Compound, Method, Remark, Intrinsic carrier concentration n_i at room temperature [cm⁻³], Intrinsic carrier concentration n_i at T = 600 K [cm⁻³], Intrinsic carrier concentration n_i at T = 900 K [cm⁻³]
skutterudite rhodium triantimonide, r2SCAN with spin–orbit coupling, "The undoped crystal's own electrons and holes change the coefficient by 10 μV/K or more up to 10¹⁸ per cm³ at 300 K, up to 10¹⁹ at 600 K and up to 10¹⁹ at 900 K, and the second set's often at heavier doping and lower temperature too. Those values hang on the gap, and on giving electrons and holes the same relaxation time. HSE06 gives these bands a gap of 0.09 eV", 9.9e+17, 6.7e+18, 2e+19